Simulation summary

When Ba2Pt3SnO12 [Cm, No. 8] is calculated with r2SCAN, the Sn 5p orbital occupancy per atom is 0.9, the occupied Sn 5p band center relative to the Fermi level is -4.11 eV, the O 2p orbital occupancy per atom is 4.9 and the occupied O 2p band center relative to the Fermi level is -2.92 eV.